First-principles data

Task: estimate the PET-OMAD-S (machine-learned potential) result for HfTiGe2Si2 (space group F222).
Answer: softest optical mode frequency at q = 0 (negative if unstable) 107.5 cm^-1